Formula, Space group, System, Functional, "n-type Seebeck coefficient S (10¹⁹ cm⁻³, 600 K, DOS-proportional scattering) [uV/K]", Seebeck coefficient α at nh = 10¹⁹ cm⁻³ and T = 600 K with relaxation time τ ∝ 1/DOS [uV/K]
β-GaS, -, "temperature: 600, bands: hse06, doping: 19", "Boltzmann transport with scattering in proportion to the density of states (r²SCAN's bands fitted to HSE06's, with spin-orbit coupling)", -389, 328
normal spinel MgIn2S4, -, "temperature: 600, doping: 19", scattering in proportion to the density of states in r²SCAN with spin-orbit coupling, -313, 581
Cu2ZnSiTe2Se2, "C2, no. 5", "temperature: 600, bands: hse06, doping: 19", "Boltzmann transport with scattering in proportion to the density of states (r²SCAN's bands fitted to HSE06's, with spin-orbit coupling)", -140, 271
HfSnO4, "P2/c, no. 13", "temperature: 600, bands: hse06, doping: 19", "Boltzmann transport with scattering in proportion to the density of states (r²SCAN's bands fitted to HSE06's, with spin-orbit coupling)", -240, 547
CdI2-type SiS2, "P-3m1, no. 164", "temperature: 600, bands: hse06, doping: 19", "Boltzmann transport with scattering in proportion to the density of states (r²SCAN's bands fitted to HSE06's, with spin-orbit coupling)", -431, 511
Al2SnTe, "I-42d, no. 122", "temperature: 600, bands: hse06, doping: 19", "Boltzmann transport with scattering in proportion to the density of states (r²SCAN's bands fitted to HSE06's, with spin-orbit coupling)", -349, 305